Computed values

harmonic transition-state theory on RPBE//rev-vdW-DF2 run on reaction Mo((CH3)3CN)2(CH3NCH2)(N(CH3)2)* → Mo((CH3)3CN)2(N(CH3)2)* + CH3NCH2* on Mo(111) (remark: the barrier may be too low, as DFT didn't follow the whole path) finished: log10 of the forward rate coefficient in s⁻¹ at 200 °C = 11.9, log10 of the forward rate coefficient in s⁻¹ at 300 °C = 12.0, log10 of the forward rate coefficient in s⁻¹ at 400 °C = 12.1, 300 °C reverse rate constant per site at unit coverages, log10(k/s⁻¹) = -7.5
harmonic transition-state theory on rev-vdW-DF2 run on surface reaction CH2C_ads → CHC_ads + H_ads on single-crystal Ru(0001) (remark: this method missed its lab check on barriers) finished: log10 of the forward rate coefficient in s⁻¹ at 200 °C = 6.2, log10 of the forward rate coefficient in s⁻¹ at 300 °C = 7.5, log10 of the forward rate coefficient in s⁻¹ at 400 °C = 8.4, 300 °C reverse rate constant per site at unit coverages, log10(k/s⁻¹) = 5.4
harmonic transition-state theory on r²SCAN+rVV10//rev-vdW-DF2 run on reaction Co(Cp)* + H* → Co* + CpH* on Si-terminated CoSi2(111) (remark: the same calculation in rev-vdW-DF2 missed its lab check on barriers; the saddle is only one stage's, and another may be higher; DFT didn't follow the whole path) finished: 200 °C forward rate constant per site at unit coverages, log10(k/s⁻¹) = -8.6, 300 °C forward rate constant per site at unit coverages, log10(k/s⁻¹) = -4.9, 400 °C forward rate constant per site at unit coverages, log10(k/s⁻¹) = -2.3, 300 °C reverse rate constant per site at unit coverages, log10(k/s⁻¹) = 5.1
harmonic transition-state theory on rev-vdW-DF2 run on reaction NiCp2* → Ni(Cp)* + (Cp)* on Ni/Si-terminated NiSi(111) precovered with 2.6 Si per nm², cell cross-section 1.54 nm^2 (remark: this method missed its lab check on clean surfaces' barriers; the path may rise further; only an estimate, as no saddle converged; may be too fast, as any rise to the separated fragments isn't counted) finished: log10 of the forward rate coefficient in s⁻¹ at 200 °C = -2.8, log10 of the forward rate coefficient in s⁻¹ at 300 °C = 0.0, log10 of the forward rate coefficient in s⁻¹ at 400 °C = 2.0, log10 of the reactive uptake coefficient per gas-surface collision at T = 300 °C = -5.1
harmonic transition-state theory on RPBE//rev-vdW-DF2 run on reaction SiH* → H* + Si* on Mo/Si-terminated tetragonal MoSi2(110) finished: log10 of the forward rate coefficient in s⁻¹ at 200 °C = 10.6, log10 of the forward rate coefficient in s⁻¹ at 300 °C = 11.1, log10 of the forward rate coefficient in s⁻¹ at 400 °C = 11.3, 300 °C reverse rate constant per site at unit coverages, log10(k/s⁻¹) = 11.1
harmonic transition-state theory on optB88-vdW//rev-vdW-DF2 run on CN_ad → Cad + N_ad on the (111) surface of Rh (remark: the same calculation in rev-vdW-DF2 missed its lab check on barriers) finished: log10 of the forward rate coefficient in s⁻¹ at 200 °C = -3.3, log10 of the forward rate coefficient in s⁻¹ at 300 °C = -0.6, log10 of the forward rate coefficient in s⁻¹ at 400 °C = 1.3, 300 °C reverse rate constant per site at unit coverages, log10(k/s⁻¹) = -2.8
harmonic transition-state theory on r²SCAN+rVV10//rev-vdW-DF2 run on reaction Ir(cod)(Cp)* + H* → Ir(cod)* + CpH* on Ir(111), cod: 1,5-cyclooctadiene (remark: the same calculation in rev-vdW-DF2 missed its lab check on barriers; the path may rise further; only an estimate, as no saddle converged) finished: 200 °C forward rate constant per site at unit coverages, log10(k/s⁻¹) = -2.0, 300 °C forward rate constant per site at unit coverages, log10(k/s⁻¹) = 0.6, 400 °C forward rate constant per site at unit coverages, log10(k/s⁻¹) = 2.4, 300 °C reverse rate constant per site at unit coverages, log10(k/s⁻¹) = -21.1
harmonic transition-state theory on rev-vdW-DF2 run on the reaction CH2NH* → CHNH* + H* on Si-terminated C49-TiSi2(021) (axes a < c < b) (remark: this method missed its lab check on barriers; the surface itself rearranges) finished: log10 of the forward rate coefficient in s⁻¹ at 200 °C = 6.4, log10 of the forward rate coefficient in s⁻¹ at 300 °C = 7.6, log10 of the forward rate coefficient in s⁻¹ at 400 °C = 8.4